formula, space group, system, functional, remark, isotropic ⁶⁹Ga hyperfine coupling a [MHz], axial ⁶⁹Ga hyperfine coupling b (A∥ = a + 2b) [MHz]
wurtzite gallium mononitride, P63mc, "nearest-neighbor Mg_Ga–F_i pair, charge -1, spin 1/2, about Cs symmetry, nucleus: Ga with 4 N at 1.89 to 1.96 Å, 1.89 Å from the atom with the most spin", hybrid DFT (HSE06), the isotropic part lacks core polarization, -101, 3.13
cubic gallium monoarsenide, -, "nearest-neighbor Si_As–V_As pair, charge -1, spin 1/2, about C1 symmetry, nucleus: Ga with 4 As at 2.44 to 2.46 Å, 4.12 Å from the atom with the most spin", DD-PBE0 on HSE06 geometries, this charge is never the stable one; the isotropic part lacks core polarization, 151, 5.64